Computed values

Formula; Space group; Case; Theory; Volume [Å³/atom]
PtSeO4; Cmcm; at a pressure of 2.5 GPa; PET-OMat-S (machine-learned potential); 12